Simulation summary

GaSb ((110)-plane biaxial strain: +1.5%) was studied in DFT (PBEsol), where its wavenumber of the lowest-lying optical phonon at the Brillouin zone centre (negative if imaginary) equals 217.1 cm-1.

Within DFT (PBEsol), TaIrCoAl (space group P4mm) is found to have a wavenumber of the lowest-lying optical phonon at the Brillouin zone centre (negative if imaginary) of 122.1 cm-1.

InBNP (space group P3m1) was studied in PBE+D3, where its wavenumber of the lowest-lying optical phonon at the Brillouin zone centre (negative if imaginary) equals 130.4 cm-1.

Within GFN1-xTB (tight binding), monoclinic ordered Si0.5Ge0.5 (space group #11) ((001)-plane biaxial strain: +1%) is found to have a wavenumber of the lowest-lying optical phonon at the Brillouin zone centre (negative if imaginary) of 70.31 cm-1.

Within r2SCAN meta-GGA, SrAl4 (space group I4/mmm) (+1.6% biaxial strain in the (100) plane) is found to have a wavenumber of the lowest-lying optical phonon at the Brillouin zone centre (negative if imaginary) of 72.30 cm-1.

A 2D sheet of GaTe was studied in WC, where its wavenumber of the lowest-lying optical phonon at the Brillouin zone centre (negative if imaginary) equals 43.05 cm-1.

Within r2SCAN meta-GGA, orthorhombic TiW (space group #65) is found to have a wavenumber of the lowest-lying optical phonon at the Brillouin zone centre (negative if imaginary) of 148.7 cm-1.

cubic C3GeNb4 (space group #215) was studied in WC, where its wavenumber of the lowest-lying optical phonon at the Brillouin zone centre (negative if imaginary) equals 108.9 cm-1.

monoclinic CoFe6 (space group #12) was studied in MEAM (force field), where its wavenumber of the lowest-lying optical phonon at the Brillouin zone centre (negative if imaginary) equals 93.73 cm-1.

trigonal CdMg2O6Zn3 (space group #156) was studied in MACE-MPA-0 (machine-learned potential), where its wavenumber of the lowest-lying optical phonon at the Brillouin zone centre (negative if imaginary) equals 40.42 cm-1.

Within DFT-LDA, trigonal AlGaInN3 (space group #156) is found to have a wavenumber of the lowest-lying optical phonon at the Brillouin zone centre (negative if imaginary) of 89.95 cm-1.

orthorhombic MnS4V (space group #65) was studied in MACE-MPA-0 (machine-learned potential), where its wavenumber of the lowest-lying optical phonon at the Brillouin zone centre (negative if imaginary) equals 39.28 cm-1.

Within PET-OMat-S (machine-learned potential), rhombohedral ordered AlP0.2As0.2Sb0.6 (space group #160) is found to have a wavenumber of the lowest-lying optical phonon at the Brillouin zone centre (negative if imaginary) of 39.98 cm-1.

Within DFT (PBEsol), cubic ordered Si0.25Ge0.75C (space group #215) (uniaxially strained by -1% along [001]) is found to have a wavenumber of the lowest-lying optical phonon at the Brillouin zone centre (negative if imaginary) of 209.8 cm-1, an average high-frequency dielectric constant of 7.760 and a polarization-averaged long-wavelength refractive index of 2.786.

rhombohedral ordered HgS0.5Se0.5 (space group #166) was studied in r2SCAN meta-GGA, where its wavenumber of the lowest-lying optical phonon at the Brillouin zone centre (negative if imaginary) equals -123.2 cm-1.

B2 RuAl (space group Pm-3m) (+2% uniaxial strain along [111]) was studied in DFT (PBEsol), where its wavenumber of the lowest-lying optical phonon at the Brillouin zone centre (negative if imaginary) equals 293.8 cm-1.

Within PET-OMAD-S+D3(BJ) (machine-learned potential), PbSi5C6 (space group P31m) is found to have a wavenumber of the lowest-lying optical phonon at the Brillouin zone centre (negative if imaginary) of 157.4 cm-1.

trigonal Al2NP (space group #156) (uniaxially strained by -1.2% along [1-100]) was studied in DFT (PBE) (remark: doubtful: the k-mesh, or the interpolation on it, may be too coarse), where its wavenumber of the lowest-lying optical phonon at the Brillouin zone centre (negative if imaginary) equals 145.5 cm-1.

Within DFT (PBEsol), a 2D sheet of ordered In0.5Ga0.5Se (biaxial in-plane strain ε = +1.5%) is found to have a wavenumber of the lowest-lying optical phonon at the Brillouin zone centre (negative if imaginary) of 44.31 cm-1.

A sheet of Al2SeS (-2% biaxial strain in its plane) was studied in MACE-MPA-0 (machine-learned potential), where its wavenumber of the lowest-lying optical phonon at the Brillouin zone centre (negative if imaginary) equals 70.66 cm-1.

tetragonal CaCuSe2 (space group #123) was studied in MACE-MPA-0 (machine-learned potential), where its wavenumber of the lowest-lying optical phonon at the Brillouin zone centre (negative if imaginary) equals 27.36 cm-1.

Within PET-MAD-S 1.6 (machine-learned potential), hcp Ti is found to have a wavenumber of the lowest-lying optical phonon at the Brillouin zone centre (negative if imaginary) of 118.2 cm-1.

Within MACE-MPA-0 (machine-learned potential), rhombohedral ordered Al1.5Ga0.5S3 (space group #146) is found to have a wavenumber of the lowest-lying optical phonon at the Brillouin zone centre (negative if imaginary) of 98.97 cm-1.

trigonal Au3CsO2 (space group #164) was studied in DFT (PBE), where its wavenumber of the lowest-lying optical phonon at the Brillouin zone centre (negative if imaginary) equals 34.78 cm-1.

Within PET-OMat-S (machine-learned potential), Cs2MgAsI (space group Ima2) is found to have a wavenumber of the lowest-lying optical phonon at the Brillouin zone centre (negative if imaginary) of 24.09 cm-1.

tetragonal BiK2O6Ta (space group #123) was studied in PET-MAD-S 1.6 (machine-learned potential), where its wavenumber of the lowest-lying optical phonon at the Brillouin zone centre (negative if imaginary) equals -155.3 cm-1.

GaAl2B3N6 (space group P3m1) was studied in DFT (PBEsol), where its wavenumber of the lowest-lying optical phonon at the Brillouin zone centre (negative if imaginary) equals 104.0 cm-1, its average high-frequency dielectric constant equals 5.086, its polarization-averaged long-wavelength refractive index equals 2.255 and its refractive index difference n_e − n_o equals 0.025.

rhombohedral MgMnSSe (space group #160) was studied in MACE-MPA-0 (machine-learned potential) (remark: not the ground state), where its wavenumber of the lowest-lying optical phonon at the Brillouin zone centre (negative if imaginary) equals 98.32 cm-1.

Within PET-OMat-S (machine-learned potential), orthorhombic ordered Na0.5Li1.5Se (space group #67) is found to have a wavenumber of the lowest-lying optical phonon at the Brillouin zone centre (negative if imaginary) of -114.4 cm-1.

cubic NiPtSi (space group #216) (at 15 gigapascals) was studied in PET-OMat-S (machine-learned potential), where its wavenumber of the lowest-lying optical phonon at the Brillouin zone centre (negative if imaginary) equals 218.9 cm-1.

monoclinic Ge3O8Ti (space group #12) (at the lattice parameters of Ge3SiO8) was studied in DFT (PBEsol), where its wavenumber of the lowest-lying optical phonon at the Brillouin zone centre (negative if imaginary) equals 89.77 cm-1, its average high-frequency dielectric constant equals 4.915 and its polarization-averaged long-wavelength refractive index equals 2.217.

rhombohedral C2N3Nb4Zr (space group #160) was studied in PET-MAD-S 1.6 (machine-learned potential), where its wavenumber of the lowest-lying optical phonon at the Brillouin zone centre (negative if imaginary) equals 88.28 cm-1.